Calculated properties

When boron nitride (BN) in P-6m2, #187 (+4.5% equibiaxial strain in (0001), other strain components zero) is calculated with rev-vdW-DF2, the energy relative to the unstrained cell is 108.1 meV/atom and the mean in-plane stress, positive in tension is 39.55 GPa.

When vacancy-ordered double perovskite Rb2SnBr6 in Fm-3m (+1.5% biaxial strain in the (110) plane) is calculated with PBEsol, the energy relative to the unstrained cell is 1.002 meV/atom and the mean in-plane stress, positive in tension is 0.349 GPa.

When Y2InN3 in P-3m1, #164 (+1% axial strain in the [0001] direction) is calculated with PBE, the energy relative to the unstrained cell is 1.134 meV/atom and the uniaxial stress, positive in tension is 2.741 GPa.

We ran PBE on Ge3Si3N8 in R3, #146 (-3.6% equibiaxial strain in (0001), other strain components zero) (remark: doubtful) and found that its energy relative to the unstrained cell is 51.64 meV/atom.

When SiSn in C2/c, #15 (biaxial ε∥ = +1%, (001) plane) is calculated with r²SCAN, the energy relative to the unstrained cell is 1.869 meV/atom and the mean in-plane stress, positive in tension is 1.097 GPa.

When beta-quartz silicon dioxide (+0.5% axial strain in the [0001] direction) is calculated with r²SCAN, the energy relative to the unstrained cell is 0.110 meV/atom and the uniaxial stress, positive in tension is 0.533 GPa.

We ran LDA on GeSi2N4 in Pm, #6 (-1% axial strain in the [010] direction) and found that its energy relative to the unstrained cell is 1.846 meV/atom and its uniaxial stress, positive in tension is -4.829 GPa.

When Cd2SeTe in P3m1, #156 (+3% equibiaxial strain in (0001), other strain components zero) is calculated with PET-OMat-S (machine-learned potential), the energy relative to the unstrained cell is 15.17 meV/atom and the mean in-plane stress, positive in tension is 2.311 GPa.

We ran MACE-MPA-0+D3(BJ) (machine-learned potential) on YPtBi in F-43m (+1.6% uniaxial strain along [001]) and found that its energy relative to the unstrained cell is 1.996 meV/atom and its uniaxial stress, positive in tension is 1.610 GPa.

We ran PBE on Na5Cl3I2 in C2/m (+1% biaxial strain in the (001) plane) and found that its energy relative to the unstrained cell is 0.363 meV/atom and its mean in-plane stress, positive in tension is 0.344 GPa.

When HfTi3Si2Ge2 in Pm, #6 (-2.4% axial strain in the [100] direction) is calculated with PET-OMAD-S (machine-learned potential), the energy relative to the unstrained cell is 7.058 meV/atom and the uniaxial stress, positive in tension is -6.111 GPa.

We ran MACE-MPA-0 (machine-learned potential) on Pb3HfTi2O9 in P-3m1, #164 (biaxial ε∥ = -3%, (10-10) plane) and found that its energy relative to the unstrained cell is 19.81 meV/atom and its mean in-plane stress, positive in tension is -8.452 GPa.

When Al3PAsSb in P3m1, #156 (-4.5% equibiaxial strain in (0001), other strain components zero) is calculated with PBEsol, the energy relative to the unstrained cell is 54.02 meV/atom and the mean in-plane stress, positive in tension is -8.682 GPa.

We ran MACE-MPA-0+D3(BJ) (machine-learned potential) on Mg2STe in P3m1 (+2% biaxial strain in the (11-20) plane, other dimensions held) and found that its energy relative to the unstrained cell is 6.299 meV/atom and its mean in-plane stress, positive in tension is 1.798 GPa.

We ran PBE+D3(BJ) on Ga4Se3S in R3m, #160 (+1.6% equibiaxial strain in (0001), other strain components zero) and found that its energy relative to the unstrained cell is 4.006 meV/atom and its mean in-plane stress, positive in tension is 1.812 GPa.

We ran EAM (force field) on Pt3NiAl4 in R3 (-2.4% biaxial strain in the (0001) plane) and found that its energy relative to the unstrained cell is 7.551 meV/atom and its mean in-plane stress, positive in tension is -3.426 GPa.

When Co2Ge in Pnma (-0.75% uniaxial strain along [100]) is calculated with PET-OMat-S (machine-learned potential), the energy relative to the unstrained cell is 0.446 meV/atom and the uniaxial stress, positive in tension is -1.658 GPa.

When AlB7N8 in Cmm2 (-1.5% uniaxial strain along [100]) is calculated with MACE-MPA-0+D3(BJ) (machine-learned potential) (remark: doubtful: it relaxed to a cell whose proportions differ from the given one's by over 8%), the energy relative to the unstrained cell is 3.624 meV/atom and the uniaxial stress, positive in tension is -7.468 GPa.

We ran PBEsol on a two-dimensional structure of arsenic(III) telluride (As2Te3) (uniaxial strain εxx = -1.5%, x ∥ shortest lattice vector) and found that its energy relative to the unstrained cell is 1.896 meV/atom and its uniaxial stress, positive in tension is -0.931 N/m.

We ran PET-OMat-S (machine-learned potential) on TaNb3As2P2 in Cm (-2.4% uniaxial strain along [010], other dimensions held) and found that its energy relative to the unstrained cell is 9.315 meV/atom and its uniaxial stress, positive in tension is -7.565 GPa.

We ran r²SCAN on BaCaTi2O6 in P4/mmm (-1% uniaxial strain along [110]) and found that its energy relative to the unstrained cell is 1.251 meV/atom and its uniaxial stress, positive in tension is -3.035 GPa.

We ran GFN1-xTB (tight binding) on In3P2As in Pmm2, #25 (biaxial ε∥ = +1%, (001) plane) and found that its energy relative to the unstrained cell is 1.027 meV/atom and its mean in-plane stress, positive in tension is 0.622 GPa.

We ran AM05 on bct tin in I4/mmm, #139 (ε = -3.6% along [100], all other strain components zero) (remark: doubtful) and found that its energy relative to the unstrained cell is 8.056 meV/atom.

When In4AsN3 in P-43m, #215 (-1.5% axial strain in the [001] direction) is calculated with CHGNet 0.3.0 (machine-learned potential), the energy relative to the unstrained cell is 0.347 meV/atom and the uniaxial stress, positive in tension is -0.398 GPa.